First-principles data

[r²SCAN+rVV10] freestanding HfO2 membrane with (111) faces and 5 cation layers, derived from the monoclinic P21/c polymorph, 49 Å² surface cell, 1 HF added to each of the top and bottom faces (remark: not checked against measurements): layer-averaged cation Bader charge (cation layer 1 from the surface, mean of top and bottom) = 2.65 e, layer-averaged cation Bader charge (cation layer 2 from the surface, mean of top and bottom) = 2.65 e, layer-averaged cation Bader charge (cation layer 3 from the surface, mean of top and bottom) = 2.65 e
[r²SCAN+rVV10] T-phase (P42/nmc) ZrO2 (100) film with 8 layers of metal ions and vacuum on both sides, 1 adsorbed HCl per face per 37 Å² surface unit cell, indices based on a 3.6 × 3.6 × 5.2 Å unit cell (remark: not checked against measurements): layer-averaged cation Bader charge (cation layer 1 from the surface, mean of top and bottom) = 2.62 e, layer-averaged cation Bader charge (cation layer 2 from the surface, mean of top and bottom) = 2.69 e, layer-averaged cation Bader charge (cation layer 3 from the surface, mean of top and bottom) = 2.68 e, layer-averaged cation Bader charge (cation layer 4 from the surface, mean of top and bottom) = 2.69 e
[r²SCAN+rVV10] a free-standing (001) film of 6 cation layers cut from non-polar orthorhombic (Pbcn) Hf0.5Zr0.5O2, indexed on a 5.0 × 5.7 × 5.2 Å cell, Hf and Zr in alternate planes, with 1 H2O taken up on each face per 28 Å² cell (remark: not checked against measurements): layer-averaged cation Bader charge (cation layer 1 from the surface, mean of top and bottom) = 2.66 e, layer-averaged cation Bader charge (cation layer 2 from the surface, mean of top and bottom) = 2.67 e, layer-averaged cation Bader charge (cation layer 3 from the surface, mean of top and bottom) = 2.68 e